Calculated properties

DD-RSH-CAM gives interstitial nickel in GaAl$_3$P$_4$ [#215] (an ordered alloy) (remark: a lower state may be missing; this method missed its lab check on levels) an emission width at 300 K (electron capture at charge +2) of 0.26 eV.